Computed values

PET-MAD-S 1.6 (machine-learned potential) run on trigonal RaAs2O6(10-11) (space group P-31m), thickness t = 10.4 Å finished: surface formation energy = 0.62 J m-2
DFT-r2SCAN run on tetragonal K2PtH4(100) (space group P4_2/mnm), thickness t = 11.1 Å finished: surface formation energy = 0.25 J m-2
PET-OMat-S (machine-learned potential) run on Ba2Pd6CuP (space group R-3m), (11-20) surface, 13.6 Å film finished: surface formation energy = 0.77 J m-2
mBEEF run on orthorhombic NbPtAu(010) (space group Cmcm), thickness t = 14.9 Å (remark: doubtful: it includes the strain energy of another functional's geometry) finished: surface formation energy = 2.54 J m-2
MACE-MPA-0 (machine-learned potential) run on MgRh2Bi4 (space group R-3m), (10-11) surface, 11.6 Å film finished: surface formation energy = 0.49 J m-2
optPBE-vdW run on SnTe5 (space group P2/m), (100) surface, 5.5 Å film (remark: doubtful: it includes the strain energy of another functional's geometry) finished: surface formation energy = 0.32 J m-2
DFT-HSE06 run on tetragonal YPt2Cu2(100) (space group I4/mmm), thickness t = 5.6 Å (remark: doubtful: it includes the strain energy of another functional's geometry) finished: surface formation energy = 1.55 J m-2
DFT (LDA) run on NpCu2Ge2 (space group I4/mmm), (100) surface, 8.0 Å film (remark: doubtful: it includes the strain energy of another functional's geometry) finished: surface formation energy = 1.86 J m-2
PET-OMat-S (machine-learned potential) run on rhombohedral FeCo2Ni(11-20) (space group R3m), thickness t = 4.9 Å finished: surface formation energy = 2.41 J m-2
DFT-r2SCAN run on NiAg2Cu4 (space group I4mm), (100) surface, 6.9 Å film (remark: doubtful: the cells may differ in a second way, such as a distortion that only some of them made, so their differences needn't come from the stated change) finished: surface formation energy = 1.59 J m-2
EAM (force field) run on Ta2Ni3 (space group P4/nmm), (100) surface, 4.7 Å film finished: surface formation energy = 2.19 J m-2
DFT-HSE06 run on Mg3La4Ge (space group P4/mmm), (110) surface, 5.6 Å film (remark: doubtful: it includes the strain energy of another functional's geometry) finished: surface formation energy = 0.84 J m-2
SOGGA run on orthorhombic In3Ga2As3Sb2(100) (space group Imm2), thickness t = 8.6 Å (remark: doubtful: it includes the strain energy of another functional's geometry) finished: surface formation energy = 0.49 J m-2
DFT-r2SCAN run on rhombohedral WB2(11-20) (space group R-3m), thickness t = 11.7 Å finished: surface formation energy = 3.54 J m-2
DFT-HSE06 run on monoclinic Cs2Al2P2S(010) (space group C2/m), thickness t = 7.9 Å finished: surface formation energy = 0.40 J m-2
DFT-r2SCAN run on La3CoGa3Sn2 (space group P-62m), (10-10) surface, 6.4 Å film finished: surface formation energy = 0.76 J m-2